DFT results

compound  symmetry  case  method  result
alpha-germanium monosulfide  -  temperature: 300, mass of: S, mass: 79.0  Boltzmann equation in r2SCAN+rVV10, with S's mass set to 79  κ_l,avg (300 K, BTE, r2SCAN, mass of one element modified) 5.40 W m⁻¹ K⁻¹; phonon thermal conductivity κ_ph in the highest-κ direction at 300 K, from the Boltzmann equation with r2SCAN and a modified mass for one element 10.51 W m⁻¹ K⁻¹; r2SCAN BTE phonon thermal conductivity κ_ph in the direction of poorest heat conduction at 300 K, with one element assigned a different mass 1.60 W m⁻¹ K⁻¹; κ_L,max/κ_L,min at 300 K (r²SCAN, BTE, mass of one element modified) 6.58; orientationally averaged lattice thermal conductivity κ_l at 300 K with monoisotopic elements and mass substitution on one species (Peierls–Boltzmann equation, r2SCAN) 5.55 W m⁻¹ K⁻¹; mean relative phonon linewidth at 300 K (BTE, r2SCAN, one element's mass changed) 1.10 %
α-strontium cyanamide  -  -  AMSET (on r2SCAN's bands)  electron mobility in the photodiode 16.3 cm²/Vs; μ_h (photodiode) 5.8 cm²/Vs
Sr2Ge  Fm-3m  -  r2SCAN meta-GGA  max. AOFM for longitudinal acoustic waves 66.87 10⁻¹⁵ s³/kg; maximum Brillouin figure of merit n⁷p²/(ρv) 1785.6 10⁻⁹ m² s/kg; orientation-averaged dn/dp -6.88 10⁻³ per GPa; highest photoelastic stress coefficient 62.79 per TPa
ordered Bi2Te2.5S0.5  Cm, No. 8  (20-1) slab  r2SCAN+rVV10  specific surface energy 0.40 J m⁻²